- chalcopyrite CuGaSe2 (space group I-42d): r²SCAN+rVV10 formation energy -0.56 eV per atom; vs lab value: formation enthalpy -316.6 kJ/mol